Cu_Si at the (114)[1-10] symmetric tilt grain boundary in C11b WSi2, area per solute atom of 0.82 nm² by DFT-r2SCAN (remark: not checked against measurements) => segregation energy at the free surface for the solute in its preferred site on either fracture surface, zero at a substitutional site in bulk WSi2 (negative = segregates) -0.17 eV
amorphous HfO2 initially with 6.7 OH per nm², after 0.8 per nm² of the OH were replaced with Br, recoil ejection of HfBr from the surface, E_recoil = 15.79 eV applied to HfBr as a whole along the outward surface normal, 6 Hf-O surface bonds, Hf 2.37 Å below the topmost atom, 1.19 nm² cell, 0 K, single trajectory, desorbing fragment = kicked atoms and any ligands dragged along, minus those lost by r2SCAN molecular dynamics (remark: may be off, as the trajectory didn't conserve energy well; a learned potential made the glass) => restoring force on the departing fragment at 16.3 fs 5.91 eV/Å, restoring force on the departing fragment at 32.8 fs 5.34 eV/Å, restoring force on the departing fragment at 50.8 fs 2.64 eV/Å, restoring force on the departing fragment at 70.3 fs 0.76 eV/Å, restoring force on the departing fragment at 91.3 fs 7.45 eV/Å, restoring force on the departing fragment at 118.3 fs 1.02 eV/Å
CH on S's site in free-standing monolayer 1T-PtS2 by DFT-HSE06 => charge state with the lowest formation energy at midgap E_F -1 e, most positive stable charge state 1 e, lowest stable charge state -1 e
amorphous In2O3, O atom (bonded to 3 In at 2.05 to 2.15 Å) (the lower in coupling of 2 such), defect-free, quenched sample 7 by HSE06 on r2SCAN geometries (remark: such values missed their lab check; a learned potential made the glass) => electric quadrupole coupling constant C_Q of the O-17 nucleus 5.29 MHz
amorphous Ga-Zn oxide (Ga:Zn = 2:1), O atom (bonded to 2 Ga and 1 Zn; 2.53 Å from the defect) at interstitial H (charge +1; as a hydroxyl; nearest metals Zn at 2.3 Å, Ga at 2.4 Å, Zn at 2.8 Å, Ga at 3.0 Å and Ga at 3.1 Å) by HSE06 on r2SCAN geometries (remark: such values missed their lab check; a learned potential made the glass) => electric quadrupole coupling constant C_Q of the O-17 nucleus 6.45 MHz
Al7BN8 in Cm, Ni_B, ordered phase of the alloy, optimal growth conditions for incorporation, chemical potentials of 0 eV (Ni) and -1.72 eV (B) relative to their elemental references by r2SCAN with HSE06 band edges (remark: the host itself is unstable; the chemical potentials are unsure; not converged with the cell's size; not checked against measurements) => formation energy (charge +1, Fermi level at VBM) -0.23 eV, formation energy (charge 0, Fermi level at VBM) 0.33 eV, formation energy (charge -1, Fermi level at VBM) 2.44 eV, formation energy (charge -2, Fermi level at VBM) 6.66 eV, formation energy (charge -3, Fermi level at VBM) 12.20 eV, defect formation energy with E_F halfway between the VBM and CBM -0.10 eV
(10-10) facet of β-Si3N4, bare before replacement of 2 N by 3 O at 3.0 nm⁻², recoil ejection of Si from the surface, outward normal kick, Si site with 2 Si-N and 2 Si-O bonds to the surface, 0.88 Å down from the uppermost atom, 1.32 nm² surface cell at 0 K by r2SCAN+rVV10 on r2SCAN geometries (remark: not checked against measurements) => unrelaxed binding energy of Si (cost of removal as a neutral atom, all atoms fixed) 17.18 eV
amorphous In-Ga-Zn oxide (In:Ga:Zn = 2:1:2), O atom (bonded to 3 In and 1 Zn; 2.77 Å from the defect) at interstitial H (charge -1; as H on metal; nearest metals Zn at 1.7 Å, Ga at 2.0 Å, Zn at 2.0 Å, Ga at 3.1 Å and Zn at 3.2 Å) by HSE06 on r2SCAN geometries (remark: such values missed their lab check; a learned potential made the glass; usually not the lowest form at this charge) => electric quadrupole coupling constant C_Q of the O-17 nucleus -2.58 MHz
reaction Ir(C2H4)2(acac)* → Ir(C2H4)(acac)* + C2H4* on Ir(111) precovered with 7.4 O per nm², 1.61 nm² cell, acac: acetylacetonate by RPBE//rev-vdW-DF2 (remark: the reactant is unbound in this method, so this means little) => barrier height from the adsorbed reactant to the transition state 0.76 eV
SiH2Cl2(ad) → SiHCl2(ad) + H(ad) on RuSi(110) (CsCl prototype, Ru/Si-terminated) with PF3 precoverage 3.1 nm⁻², A = 0.97 nm² by harmonic transition-state theory on RPBE//rev-vdW-DF2 => base-10 logarithm of the per-site reverse rate constant in s⁻¹ at 300 °C and unit coverages 10.4, common logarithm of the reaction probability per surface collision from the gas phase at 300 °C, layer blocking not included -6.4
the gas-phase abstraction TaH3Cp2 + CH3 → TaH2Cp2 + CH4 by ωB97X-D3(BJ) => doublet TS entropy relative to isolated reactants (T = 298 K, p = 1 bar) -126.1 J/(mol K), zero-point energy of the doublet transition state relative to the separated reactants 3.5 kJ mol⁻¹
niobium carbide in Fm-3m, Sb diffusing by the vacancy mechanism, substitutional on the Nb site, paired with a Nb vacancy, chemical potentials limited by the elemental phases or spontaneous vacancy formation, competing compounds neglected by DFT-r2SCAN (remark: this method missed its lab check; diffusion in real samples may be far faster) => Q with thermal equilibrium vacancies (Nb-rich limit) 7.74 eV, Q with thermal equilibrium vacancies (C-rich limit) 7.68 eV
the gas-phase reaction Hf(NEtMe)(OMe)3 → Hf(NHMe)(OMe)3 + C2H4 by ωB97M-V//PBE0-D3(BJ) (remark: not checked against measurements) => ΔG (500 K, 1 bar) -3 kJ mol⁻¹, ΔG (700 K, 1 bar) -38 kJ mol⁻¹
amorphous Ta39Al14N47 with one added W atom, largest-void insertion with ionic relaxation, mean of the per-site values by DFT-r2SCAN (remark: this method missed its lab check; a learned potential made the glass; single hops understate the barrier to diffusion) => lowest barrier for a single hop 1.40 eV, saddle-point energy of the lowest-barrier hop relative to bulk W 3.92 eV
clean Cu(100) single-crystal surface, ordered monolayer of the phosphonic acid C11H23O3P (R-PO(OH)2 → RPO3H* + ½ H2, R = undec-10-enyl), surface density 4.51 molecules per nm², 2 in each cell by optB88-vdW on rev-vdW-DF2 geometries (remark: this kind of calculation missed its lab check; such changes were mostly too negative; noisy by about 0.05 eV) => overlayer-induced change in work function ΔW -0.57 eV
gallium arsenide, Ta_i, charge +1, spin 1, about C3v symmetry, nucleus: Ta with 4 Ga at 2.52 to 2.70 Å and 6 As at 2.83 to 2.89 Å, part of the defect and with the most spin by r2SCAN on HSE06 geometries (remark: transition-metal guests' couplings missed their lab check; the orbital term is left out, and may be large; the isotropic part lacks core polarization; in a test radical the isotropic part was over 25% off the all-electron value) => ¹⁸¹Ta anisotropic hyperfine parameter b (A∥ = a + 2b) -12.4 MHz